Calculated properties

cubic intermetallic EuPt4In in F-43m, No. 216, (100) surface plane, outermost layer a half layer of Eu, subsurface 2 Pt
functional: r2SCAN meta-GGA
sphere-integrated magnetic moment of the topmost europium atoms: 6.72 Bohr magnetons

tetragonal bismuth iron oxide (Bi2FeO6) in P42/mnm, No. 136
functional: r²SCAN+U
volume per atom: 13.1 Å3/atom

hexagonal zirconium sulfide (ZrS2) in P63mc, No. 186, S self-interstitial (S_i), in the growth that favours it most
functional: r²SCAN+rVV10 with HSE06 band edges
formation energy at the VBM for charge state +2: 0.09 eV
formation energy at the VBM for charge state +1: 1.15 eV
formation energy at the VBM for charge state 0: 1.34 eV
formation energy at the VBM for charge state -1: 3.52 eV
formation energy at the VBM for charge state -2: 4.72 eV

orthorhombic calcium copper oxide (Ca2CuO3) in Immm, No. 71, (001) surface plane, outermost layer O, subsurface Ca
functional: r2SCAN meta-GGA
isotropic surface stress f (tensile positive): 2.3 N/m

triclinic Tl2SiS3 in P-1, No. 2, Si vacancy (VSi)
functional: r²SCAN+rVV10 with HSE06 band edges
unpaired-electron count n_unp at a net charge of +2: 0.00
unpaired-electron count n_unp at a net charge of +1: 1
unpaired-electron count n_unp at a net charge of 0: 0.00
unpaired-electron count n_unp at a net charge of -2: 0.00
unpaired-electron count n_unp at a net charge of -4: 0.00

tetragonal In3CuP2Te2 in P-4m2, No. 115, Mg replacing In (MgIn), site 1d at 0 0 0.5
functional: r²SCAN+rVV10 with HSE06 band edges
ε(0/−) − E_v: 0.04 eV
E_c − ε(0/−): 0.76 eV

tetragonal HfSiO4 in I41/amd, No. 141, complex of the Hf vacancy and a H interstitial (V_Hf–H_i)
functional: HSE06 hybrid DFT
remark: the host may rearrange around v_Hf–H_i(+1)
total magnetic moment in charge state +1: 0 Bohr magnetons

LaAu3In4 in P4/mmm, (100) surface, ending in LaAuIn2 over Au2In2
functional: r2SCAN meta-GGA
vacuum work function: 3.94 eV